Simulation summary

the decomposition of surface-bound CHCHCHCHCH to surface-bound CHCHCHCHC and hydrogen adatom on Ru(10-11) was studied in r2SCAN+rVV10//rev-vdW-DF2 (remark: not checked against measurements), where its reaction energy (each species adsorbed separately) equals -0.77 eV. Within rev-vdW-DF2//r2SCAN+rVV10, the reaction Si-H* + TaCl5 → Si-TaCl4* + HCl (ligand exchange on a hydrogen-ended surface) on Si(100)-(2×1):H (one H per dimer atom) (slab area 1.18 nm² per cell) (remark: not checked against measurements) is found to have an activation barrier (from the adsorbed state) of 1.29 eV, a transition-state energy (relative to the separated reactants) of 0.51 eV, a reverse barrier (from the adsorbed products) of 0.18 eV and an overall barrier (largest rise from any state to a later one, desorption included) of 1.29 eV. gaseous Rh(NH2)3 (name: triamidorhodium) was studied in B2GP-PLYP-D3(BJ)//ωB97X-D3(BJ) (remark: not checked against measurements), where its vertical ionization energy equals 7.78 eV, its adiabatic ionization energy equals 7.81 eV, its adiabatic electron affinity equals 0.46 eV and its anion vertical detachment energy equals 1.73 eV. Within r2SCAN+rVV10//rev-vdW-DF2, NiCl adsorbed on Ni/Si-terminated NiSi(010) (axes b < a < c) (remark: the same calculation in rev-vdW-DF2 missed its lab check) is found to have a formation energy (against Ni(s), HCl(g) and H2(g)) of -1.76 eV. O vacancy with added Cl near the amorphous SiO2/amorphous InGaZnO4 interface (in the amorphous InGaZnO4, 0.8 Å away from interface 1) was studied in HSE06 (remark: one site in one model; a lower structure may be missing; not checked against measurements), where its binding energy (positive if bound) relative to a free Cl atom (charge +2 before and after) equals 1.03 eV, its binding energy (positive if bound) relative to a free Cl atom (Fermi level at the VBM of amorphous InGaZnO4) equals 1.23 eV, its binding energy (positive if bound) relative to a free Cl atom (Fermi level at mid-gap of amorphous InGaZnO4) equals 1.87 eV and its binding energy (positive if bound) relative to a free Cl atom (Fermi level at the CBM of amorphous InGaZnO4) equals 3.19 eV. Within PBEsol + Landauer transport, the asymmetric [110] tilt grain boundary in fcc Cu with misorientation angle 78.6° and boundary planes (0 0 1)/(-7 7 2) (remark: the same calculation in r2SCAN missed its lab check; a lower structure may exist; may depend on the cell's size; may not be converged) is found to have a specific resistance of 0.153 fΩ m², a mean electron reflection probability (incident from the (0 0 1) grain) of 13.1 %, a mean electron reflection probability (incident from the (-7 7 2) grain) of 16.5 % and a Landauer conductance per area of 0.9679 ×10¹⁵ S/m². Within LAK on r2SCAN geometries, an O atom (bonded to 2 In, 1 Ga and 1 Zn at 1.86 to 2.35 Å) in amorphous InGaZnO4 (defect-free, quenched sample 7) (remark: such values missed their lab check; a learned potential made the glass) is found to have a quadrupole coupling C_Q of ¹⁷O of 3.16 MHz. Within HSE06 ΔSCF on r2SCAN geometries, an O atom (of a hydroxyl; neighbours Zn at 2.00 Å (which has 4 O), Zn at 2.17 Å (4 O), In at 2.33 Å (4 O); H at 0.977 Å; 0.98 Å from the defect) at interstitial H (charge -1; as a hydroxyl; nearest metals Zn at 2.4 Å, Zn at 2.5 Å, Zn at 2.6 Å, Zn at 2.6 Å and Zn at 2.7 Å) in indium zinc oxide (amorphous, 1 In per 3 Zn) (remark: a learned potential made the glass; it may ionize in a larger cell; metals trap two of the electrons, and in HSE06 such forms are almost never as stable as charge +1; without the cell's charged background, about 0.2 eV higher per unit of positive charge) is found to have a core-level O 1s binding-energy shift (relative to its element's mean in the defect-free film) of 0.82 eV. A complex of a vacant N site and a H interstitial defect (Va_{N}–H_{i}) in β-silicon nitride (charge +1, spin 1/2, on the N site with 3 Si at a mean 1.73 Å, about Cs symmetry, nucleus: H with 1 Si at 1.54 Å, part of the defect, 2.18 Å from the atom with the most spin) was studied in r2SCAN on HSE06 geometries (remark: this charge is never the stable one), where its isotropic ¹H hyperfine coupling a equals 65.7 MHz, its axial ¹H hyperfine coupling b (A∥ = a + 2b) equals 23.6 MHz and its net spin on the atom (in its Voronoi cell) equals 0.205 electrons. A complex of Al on the Si site and C on the O site (Al_{Si}–C_{O}) in α-quartz silica (charge +1, C1 symmetry, local vibrational mode: the only one, mainly a stretch of O-C) was studied in r2SCAN (remark: its lab check passed, but had no case like this), where its harmonic wavenumber equals 1450 cm-1, its harmonic wavenumber (¹³C in place of ¹²C at the defect's C) equals 1417 cm-1 and its harmonic wavenumber (¹⁸O in place of ¹⁶O at an O 1.29 Å from the defect's C) equals 1419 cm-1. A C atom (bonded to H and 2 C, and to Ru of the surface; one of 2 alike) of intact adsorbed Pt(MeCp)Me3 on RuAl(110) (clean surface) (1.00 nm⁻² coverage) was studied in RPBE ΔSCF on r2SCAN+rVV10 geometries (remark: its lab check passed, but had no case like this; partly dissociated, with a bond stretched by over 18%; at best metastable, as a reacted form is lower), where its core-level C 1s binding energy (from the Fermi level, calibrated to one measured line) equals 283.82 eV. Within r2SCAN on r2SCAN+rVV10 geometries, an O atom (bonded to H and C, and to 2 Mo of the surface) of intact adsorbed EtOH on bare Mo(110) slab (0.89 nm⁻² coverage) is found to have a Bader charge of O (ground state) of -1.26 e, a Bader charge of O (with the core hole, counting its charge) of -0.91 e and an adsorbate's gain of Bader electrons with the core hole (which overstates the charge transfer) of 0.56.